formula	system	functional	remark	result
otherwise H-saturated 4H-SiC(11-20)	reaction SiCl4(g) → SiCl3* + Cl* (dissociative adsorption; SiCl3 goes to the C atom and Cl to the Si atom) at two bonded surface atoms (bare Si and bare C), in-plane supercell area 1.07 nm²	HSE06-D3(BJ)//r²SCAN+rVV10	not checked against measurements	adsorption energy before reaction, E(adsorbed) − E(separated) -0.65 eV; energy change on going from the separated reactants to the product -1.96 eV
gas-phase DEA reaction GaHF₂ + e⁻ → GaHF + F⁻	-	ωB97M-V//ωB97X-D3(BJ)	not checked against measurements	0 K thermochemical limit for the reaction 2.07 eV